otherwise hydrogen-terminated diamond(110), reaction BH3(g) → BH2* + H* (dissociative adsorption) at two bonded surface atoms (bare C and bare C), 1.07 nm² cell; r²SCAN+rVV10; d(B–C) at the TS (bond formed) 1.70 Å; d(H–C) at the TS (bond formed) 1.99 Å; R(B-H) in the transition-state geometry, bond broken 1.29 Å; νi(TS), lower bound 352 1/cm
bare α-quartz SiO2(0001), closed by siloxane bridges, surface O atom (bonded to Si, and to Hf of the adsorbate; 0.1 Å above the adsorbate-free surface's top heavy atom) beside the adsorbed product of the step HfCl4 → HfCl3* + Cl*, coverage 0.70 per nm²; r²SCAN+rVV10 (remark: the product may have lower forms); O–Si bond length 1.61 Å; O(surface)-Hf(adsorbate) bond distance 2.01 Å
TiSi (titanium monosilicide) (space group Pnma, no. 62), Fe atom occupying a Si lattice site, rich limits set by the pure elements or spontaneous vacancies, ignoring other compounds; r2SCAN (remark: not checked against measurements); Fe impurity formation energy in the Ti-rich limit, referenced to bulk Fe 0.18 eV; Fe impurity formation energy in the Si-rich limit, referenced to bulk Fe 1.79 eV
amorphous SnO2, reaction Sn-O + HBr → Sn-Br + H-O of one molecule with one Sn-O bond, at one 2.04 Å bond picked for a low transition state, with the attacked Sn bonded to 6 O, and the leaving O to 3 Sn at angles of 100° and 121° to the bond; rev-vdW-DF2 on r²SCAN+rVV10 geometries (remark: the same calculation in r2SCAN+rVV10 missed its lab check on reaction energies; a learned potential made the glass; other bonds change too; the search is unsure in glasses with a metal; the molecule splits at another bond first; the attacked bond doesn't fully break); E(product) − E(empty glass) − E(free molecule) 0.58 eV
(100) face of ZnCl2 in the δ phase, reaction Zn(SMe2)2* + 2 Cl* → Zn vacancy + ZnCl2(SMe2)2(g) at a top Zn atom (originally bonded to 4 Cl), 1.82 nm² cell; rev-vdW-DF2//r²SCAN+rVV10 (remark: not checked against measurements; a state may be metastable); E_des(etch product) 1.65 eV
beta-silicon nitride, Ti atom occupying a Si lattice site paired with antisite Si on the N sublattice, charge +2, Cs symmetry, local vibrational mode: the highest of 2, mainly a stretch of N-Si; r2SCAN (remark: the ground state's spin is unsure; may lie within the host's longitudinal optical band); wave number within the harmonic approximation 1138 1/cm; harmonic vibrational frequency with silicon-30 substituted for the defect's silicon-28 atom 1134 1/cm
amorphous Si2N2O surface with 1.7 NH2/nm², 3.4 OH/nm² and 3.4 NH/nm², etch step (*N)(*O)2Si(OH) + H2O(g) + H2O(g) → (*N)(*O)Si(OH)2 + *OH + H2O(g) (H2O breaking the Si-O back bond, with a second H2O as the proton's relay), at the Si that starts bonded to O at 1.62, O at 1.63, O at 1.63 and N at 1.71 Å, whose 1.63 Å bond breaks, 1.18 nm² cell; HSE06-D3(BJ)//r²SCAN+rVV10 (remark: not checked against measurements; a better way to the gas may need less; its edge-sharing tetrahedra may be unusually reactive; one patch of a glass that a learned potential made; one site of one small amorphous model; the surface is metastable, as it has a lower form); desorption energy E_des of the volatile product 1.02 eV
Al substituting for Cu at the Σ5 (310)[001] symmetric tilt grain boundary in θ-CuAl2, 1.1 solute atoms per nm²; r2SCAN (remark: not checked against measurements; may include another fault beside the boundary; the solute's site lies off the boundary plane); E_seg at the most stable site vs. the same site type in bulk CuAl2 (negative if bound) -0.03 eV
ZrSiO4 (space group I41/amd), La on Zr's site, charge +1, spin 1, about C1 symmetry, nucleus: Zr with 8 O at 2.05 to 2.31 Å, 2.11 Å from the atom with the most spin; HSE06 (remark: the defect's images may have set the spin's place; the isotropic part is numerically unsure by about 3 MHz; the isotropic part lacks core polarization); ⁹¹Zr isotropic hyperfine coupling constant 5.44 MHz
the gas-phase dissociative electron attachment e⁻ + Rh(Me-amd) → Rh⁻ + Me-amd, Me-amd: N,N'-dimethylacetamidinato; CCSD(T)//ωB97X-D3(BJ) (remark: not checked against measurements; a ground state's spin is unsure; spin-contaminated; an atom's spin-orbit lowering may be too small); thermodynamic threshold (T = 0 K) 1.90 eV
bare (110) face of GaAs, N atom (bonded to 2 C and Hf, and to Ga of the surface; one of 2 alike) of intact adsorbed Hf(NMe2)4, coverage 0.74 per nm²; HSE06 ΔSCF on r²SCAN+rVV10 geometries (remark: its lab check passed, but had no case like this); EB(N 1s) (adsorbate-free surface E_vac = 0, calibrated to one experimental line) 403.78 eV
H-terminated 4H-SiC(0001) (one H per surface Si atom), etch step (*C)3Si• + CF4(g) → (*C)3SiF + CF3(g) (the dangling bond taking F from CF4), 0.98 nm² cell; HSE06-D3(BJ)//r²SCAN+rVV10 (remark: not checked against measurements; on the hexagonally stacked one of this polytype's two terraces); adsorption energy E_ads before reaction (negative = exothermic) -0.13 eV; reaction energy from separated reactants to separated products -1.03 eV; ΔE_rxn from isolated reactants to adsorbed products (before desorption) -1.18 eV; desorption energy E_des of the volatile product 0.15 eV